With DFT (PBEsol), we obtain for AgTa2 (Fmmm) (on the lattice of Ta2Zn) a shear sound speed (polycrystalline) of 2.096 km s⁻¹ and an elastic-constant Debye temperature TD of 275.9 K.
Calculations on Ni5Pd (P-62m) (on the lattice of MnNi5) with DFT (PBEsol) yield a shear sound speed (polycrystalline) of 2.936 km s⁻¹ and an elastic-constant Debye temperature TD of 447.0 K.